Compound; System; Theory; Remark; Result
aluminum substituted for germanium or silicon at the interface between SiO2 and the Si0.75Ge0.25(001) substrate; at a coverage of 1.66 × 10¹⁴ atoms cm⁻²; DFT-r2SCAN; "energies inside the insulator are largely the cost of charging the slab; an idealized interface; this method failed its lab check"; "E(Ge site, bulk Si0.75Ge0.25) − E(main interface site) 0.94 eV; E(Si site, bulk Si0.75Ge0.25) − E(main interface site) 0.92 eV; relative energy (Si-site substitution in the 6th Si0.75Ge0.25 atomic layer vs. main interfacial site) 0.87 eV; E(Si site, Si0.75Ge0.25 atomic layer 3) − E(main interface site) 0.84 eV; ΔE vs. main interface site (Si site, Si0.75Ge0.25 atomic layer 1) 0.00 eV; E(Si site, bulk SiO2) − E(main interface site) 1.84 eV"
C54-TiSi2(111)//Si(001) interface, Mo on Ti site; at a coverage of 1.12 × 10¹⁴ atoms cm⁻²; DFT-r2SCAN; "an idealized interface; this method failed its lab check"; "energy of the interstitial configuration in the interior of silicon, measured from the primary interface site 3.76 eV; energy relative to the main interface site for a dopant substituting for Ti in the 3rd atomic layer of C54-TiSi2 0.00 eV; relative substitution energy, Ti site, C54-TiSi2 bulk, vs. main interface site 0.06 eV"
C49-TiSi2(131)/Si(111) interface with Sb substituted for Si; at a coverage of 1.3 × 10¹⁴ atoms cm⁻²; DFT-r2SCAN; "an idealized interface; this method failed its lab check"; "substitutional impurity energy in the bulk of the silicon, referenced to the principal interfacial site 1.19 eV; energy at the substitutional site in the sixth Si atomic layer relative to the main interface site 0.95 eV; relative energy (Si site in the 3rd Si atomic layer vs. main interface site) 0.31 eV; substitutional impurity energy in the second atomic plane of silicon, referenced to the principal interface site 0.28 eV; energy on the substitutional site in the first atomic layer of Si relative to the main interface site 0.00 eV; energy cost of moving the impurity from the main interface site to a substitutional Si site in the bulk of C49-TiSi2 1.75 eV"
S in place of As at the interface of Pt(001) on GaAs(001); 1.56×10¹⁴ per cm²; DFT-HSE06; "an idealized interface; the same calculation in r2SCAN failed its lab check on Si and Ge"; "E(As site, bulk GaAs) − E(main interface site) 1.27 eV; site energy w.r.t. the main interface site (substituting for As, 4th GaAs atomic layer) 0.34 eV; ΔE (substituting for As in GaAs atomic layer 2, relative to the main interface site) 0.00 eV"